At the r2SCAN level, orthorhombic Ge2Ru3O10 (space group Cmmm) shows a magnetic moment of 0.00 μB/atom.